Calculated properties

crystal & case & method & remark & log10 of the desorption rate constant in s⁻¹ (200 °C) & log10 of the desorption rate constant in s⁻¹ (300 °C) & log10 of the desorption rate constant in s⁻¹ (400 °C) \\
\hline
ruthenium acetylacetonate complex Ru(acac)3 adsorbed on Ru(0001) & acac: acetylacetonate & detailed balance with unit sticking on r2SCAN+rVV10//rev-vdW-DF2 & the same calculation in rev-vdW-DF2 missed its lab check on binding energies; an adsorbed state has a lower form, perhaps behind a barrier & -18.1 & -10.9 & -5.9 \\
Al(2,4-pentanedionato)(CH$_3$)$_2$ adsorbed on the (111) face of Mo & acac: acetylacetonate & detailed balance with unit sticking on RPBE//rev-vdW-DF2 & the same calculation in rev-vdW-DF2 missed its lab check on binding energies & 10.1 & 11.9 & 13.1 \\
AlF$_3$ adsorbate on the Al/Rh-terminated RhAl(110) facet & - & detailed balance with unit sticking on RPBE//rev-vdW-DF2 & the same calculation in rev-vdW-DF2 missed its lab check on binding energies & 3.2 & 5.5 & 7.1 \\
CH3CH2CH3 adsorbed on Si-terminated hexagonal MoSi2(10-11) & - & detailed balance with unit sticking on r2SCAN+rVV10//rev-vdW-DF2 & the same calculation in rev-vdW-DF2 missed its lab check on binding energies & 11.9 & 12.4 & 12.6 \\
CH2NH adsorbed on Al/Co-terminated CoAl(110) & - & detailed balance with unit sticking on RPBE//rev-vdW-DF2 & the same calculation in rev-vdW-DF2 missed its lab check on binding energies & 6.5 & 8.5 & 9.9 \\
CH$_3$CH$_2$CH$_3$ adsorbed on the Al-terminated θ-CuAl$_2$(001) surface & - & detailed balance with unit sticking on optB88-vdW//rev-vdW-DF2 & the same calculation in rev-vdW-DF2 missed its lab check on binding energies & 11.7 & 12.2 & 12.5 \\
SiF$_3$I adsorbate on a Si/Ti-terminated (131) slab of C54-type TiSi$_2$ (bulk axes a < b < c) & - & detailed balance with unit sticking on optB88-vdW//rev-vdW-DF2 & the same calculation in rev-vdW-DF2 missed its lab check on binding energies & 6.7 & 8.3 & 9.4 \\
CH$_3$CHCH$_2$ adsorbate on Ir(111) & - & detailed balance with unit sticking on optB88-vdW//rev-vdW-DF2 & the same calculation in rev-vdW-DF2 missed its lab check on binding energies & 4.0 & 6.3 & 8.0 \\
H2 adsorbed on Si-terminated ZrSi2(021) (axes c < a < b) & - & detailed balance with unit sticking on r2SCAN+rVV10//rev-vdW-DF2 & the same calculation in rev-vdW-DF2 missed its lab check on binding energies & 13.7 & 13.8 & 13.9 \\
BHF$_2$ adsorbate on W(110) & - & detailed balance with unit sticking on rev-vdW-DF2 & this method missed its lab check on binding energies & 4.1 & 6.3 & 7.8 \\
NH$_3$/β-Mo$_2$N(001) (mixed Mo/N termination) & - & detailed balance with unit sticking on rev-vdW-DF2 & this method missed its lab check on binding energies; the program warned about an electronic state & 2.6 & 4.8 & 6.3 \\
CH$_3$ adsorbed on the Si-terminated CoSi$_2$(111) surface & - & detailed balance with unit sticking on rev-vdW-DF2 & this method missed its lab check on binding energies & -7.4 & -3.3 & -0.4 \\
AlFI2 adsorbed on Al/Ni-terminated NiAl(110) & - & detailed balance with unit sticking on optB88-vdW//rev-vdW-DF2 & the same calculation in rev-vdW-DF2 missed its lab check on binding energies; a bond is so stretched that an adsorbate may be little more than its pieces; some starts fell apart, so it may be short-lived & -4.3 & -0.6 & 2.0 \\
SiH3N(CH3)2 adsorbed on Si-terminated MnP-type RhSi(011) (axes b < a < c) & - & detailed balance with unit sticking on r2SCAN+rVV10//rev-vdW-DF2 & the same calculation in rev-vdW-DF2 missed its lab check on binding energies; some starts fell apart, so it may be short-lived & -1.9 & 1.6 & 4.1 \\
SiI4 adsorbed on Si-terminated TaSi2(10-12) & - & detailed balance with unit sticking on optB88-vdW//rev-vdW-DF2 & the same calculation in rev-vdW-DF2 missed its lab check on binding energies; some starts fell apart, so it may be short-lived & 8.3 & 9.7 & 10.7 \\
Al(C$_2$H$_5$)$_2$Cl adsorbate on γ-phase TiAl(110) with Al termination & - & detailed balance with unit sticking on rev-vdW-DF2 & this method missed its lab check on binding energies; some starts fell apart, so it may be short-lived & 3.0 & 5.7 & 7.5 \\
AlHF$_2$ adsorbate on Rh(111) & - & detailed balance with unit sticking on r2SCAN+rVV10//rev-vdW-DF2 & the same calculation in rev-vdW-DF2 missed its lab check on binding energies; a bond is so stretched that an adsorbate may be little more than its pieces; the slab's lower magnetic state isn't used & -13.1 & -8.1 & -4.6 \\
cyclo[C(CH$_2$CH$_3$)CH$_2$CH$_2$CH$_2$CH] on Ru/Si-terminated RuSi(110) in the CsCl structure type & - & detailed balance with unit sticking on rev-vdW-DF2 & this method missed its lab check on binding energies & 8.7 & 10.3 & 11.4 \\
Hdmap adsorbed on Ni/Si-terminated NiSi(111) & Hdmap: 1-dimethylamino-2-propanol & detailed balance with unit sticking on optB88-vdW//rev-vdW-DF2 & the same calculation in rev-vdW-DF2 missed its lab check on binding energies & 4.1 & 6.5 & 8.1 \\
SiH$_3$N(C(CH$_3$)(NCH$_3$))(CH$_3$) on the CoSi(100) surface terminated by both Co and Si & - & detailed balance with unit sticking on rev-vdW-DF2 & this method missed its lab check on binding energies; some starts fell apart, so it may be short-lived & -8.0 & -3.0 & 0.4 \\
surface-bound CH$_4$ on silicon-terminated tetragonal WSi$_2$(112) & - & detailed balance with unit sticking on r2SCAN+rVV10//rev-vdW-DF2 & the same calculation in rev-vdW-DF2 missed its lab check on binding energies & 11.2 & 11.3 & 11.3 \\